Crystal  Symmetry  Functional  Remark  Formation energy [eV per atom]  experiment
CrTiCN  P4mm  SevenNet-l3i5 (machine-learned potential)  -  -0.8  -
Nb2Si  I4/mcm, no. 140  vdW-DF-cx  doubtful: it includes the strain energy of another functional's geometry  -0.6  -
Au4In3Sb  Cm, no. 8  DFT (r2SCAN)  doubtful: it includes the strain energy of another functional's geometry  -0.2  -
LiSbSe2  I41/amd  DFT (r2SCAN)  doubtful: it includes the strain energy of another functional's geometry  -0.7  -
wurtzite indium(III) arsenide  -  hybrid DFT (HSE06)  -  -0.4  InAs (F-43m): formation enthalpy = -58.6 kJ/mol (298 K)
Nb3Te5Se  Cm, no. 8  HSE06+D3(BJ)  -  -0.6  -
BaMgLa2O5  Immm, no. 71  DFT-PBEsol  -  -3.2  -
Au5Ag6Ga  Immm, no. 71  hybrid DFT (HSE06)  doubtful: it includes the strain energy of another functional's geometry  -0.1  -